Simulation summary

TASK run on cubic PbHfO3 [Pm-3m] (remark: doubtful) finished: hole effective mass mh* harmonically averaged over directions = 1.717 m0
PBE run on ScInO₃ [R32] (remark: doubtful) finished: hole effective mass mh* harmonically averaged over directions = 1.496 m0
PBE run on Ba₂SrTi₃O₉ [P4mm], biaxially strained by +0.5% in the (100) plane finished: hole effective mass mh* harmonically averaged over directions = 1.287 m0, E(ε) − E(0) = 0.288 meV per atom, mean in-plane stress (negative in compression) = 0.930 GPa
PBE run on pyrite-type SnO2 [Pa-3], +1% biaxial strain in the (111) plane (remark: doubtful) finished: hole effective mass mh* harmonically averaged over directions = 2.610 m0
r2SCAN run on Al₄HfTiO₁₀ [Amm2] finished: hole effective mass mh* harmonically averaged over directions = 1.071 m0
PBE+D3(BJ) run on W₃MoS₆Te₂ [Pm], biaxially strained by -0.75% in the (001) plane finished: hole effective mass mh* harmonically averaged over directions = 0.906 m0, E(ε) − E(0) = 1.771 meV per atom, mean in-plane stress (negative in compression) = -1.863 GPa
GFN1-xTB (tight binding) run on AlB₅N₃As₃ [C2] finished: hole effective mass mh* harmonically averaged over directions = 0.939 m0
PBEsol run on Zn₅Se₂Te₃ [R3m] finished: hole effective mass mh* harmonically averaged over directions = 0.191 m0
PBE run on Pb₂CdAs₂ [Cmc2₁], [100]–[001] shear strain: +1.5% finished: hole effective mass mh* harmonically averaged over directions = 0.196 m0, E(ε) − E(0) = 0.195 meV per atom, shear stress = 0.178 GPa
LDA run on Hf₃ZrO₈ [P-43m] finished: hole effective mass mh* harmonically averaged over directions = 1.286 m0
PBEsol run on Mg₅HgSTe₂Se₃ [Cm], biaxially strained by -1.2% in the (100) plane finished: hole effective mass mh* harmonically averaged over directions = 0.429 m0, E(ε) − E(0) = 1.439 meV per atom, mean in-plane stress (negative in compression) = -0.672 GPa
PBE run on Sr2TiSnO6 [I4/m] (remark: doubtful) finished: hole effective mass mh* harmonically averaged over directions = 1.723 m0
GLLB-SC run on ScGa₂AlO₆ [R3] (remark: doubtful) finished: hole effective mass mh* harmonically averaged over directions = 1.216 m0
PBEsol run on In₃GaAlAs₅ [R3m], at the lattice parameters of In₃GaAlP₅ finished: hole effective mass mh* harmonically averaged over directions = 0.095 m0
PBEsol run on Mg₃HgS₄ [P3m1], at the lattice parameters of Cd₃HgS₄ finished: hole effective mass mh* harmonically averaged over directions = 0.417 m0
PBEsol run on Mg6S4TeSe [P3], -3.6% biaxial strain in the (0001) plane, other dimensions held (remark: doubtful) finished: hole effective mass mh* harmonically averaged over directions = 0.655 m0
r2SCAN run on scandium orthotantalate (ScTaO₄) [I-4m2] finished: hole effective mass mh* harmonically averaged over directions = 1.808 m0
PW91 run on MgCd4Se3Te2 [R3m] finished: hole effective mass mh* harmonically averaged over directions = 0.211 m0
PBE+D3(BJ) run on magnesium sulphate (MgSO₄) [Cmcm], [010]–[100] shear strain: +3.6% (remark: doubtful) finished: hole effective mass mh* harmonically averaged over directions = 1.911 m0
rev-vdW-DF2 run on Ge₃Si₃N₈ [Pm] finished: hole effective mass mh* harmonically averaged over directions = 1.248 m0
r2SCAN run on RbKH₄N₂ [Pm] (remark: doubtful) finished: hole effective mass mh* harmonically averaged over directions = 1.559 m0
PBEsol run on InGaAl₂O₆ [R3], under uniaxial strain of -1.5% in the [11-20] direction (remark: doubtful) finished: hole effective mass mh* harmonically averaged over directions = 1.610 m0
r2SCAN run on Pb2BiNbO6 [Amm2] finished: hole effective mass mh* harmonically averaged over directions = 0.662 m0
PBE run on hafnium titanate (HfTiO₄) [Pmmm], [100]–[010] shear strain: +2.25% finished: hole effective mass mh* harmonically averaged over directions = 2.371 m0, E(ε) − E(0) = 1.989 meV per atom, shear stress = 2.409 GPa
r2SCAN run on Mg₂SnTiO₆ [Pmm2] (remark: doubtful) finished: hole effective mass mh* harmonically averaged over directions = 1.899 m0
revPBE run on YLuAl₂O₆ [P-3m1] finished: hole effective mass mh* harmonically averaged over directions = 1.335 m0
rev-vdW-DF2 run on AgInClBr [Amm2], under uniaxial strain of -0.5% in the [100] direction (remark: doubtful) finished: hole effective mass mh* harmonically averaged over directions = 0.765 m0
GFN1-xTB (tight binding) run on ZrSi7C8 [P3m1], on the lattice of GeSi7C8 finished: hole effective mass mh* harmonically averaged over directions = 1.332 m0
PBEsol run on Ge₃Si₁₁ [R3m], under uniaxial strain of -1% in the [0001] direction (remark: doubtful: the gap is so narrow that the bands may be inverted) finished: hole effective mass mh* harmonically averaged over directions = 0.194 m0
revPBE run on MgCd₃Se₄ [Amm2], under uniaxial strain of +3% in the [100] direction, other dimensions fixed finished: hole effective mass mh* harmonically averaged over directions = 0.269 m0, E(ε) − E(0) = 5.207 meV per atom, uniaxial normal stress (compression negative) = 1.875 GPa
rev-vdW-DF2 run on WMoO₄ [Cm], under an applied pressure of 1 GPa finished: hole effective mass mh* harmonically averaged over directions = 0.454 m0
PBEsol run on Mg₂SnGeO₆ [R3] finished: hole effective mass mh* harmonically averaged over directions = 2.057 m0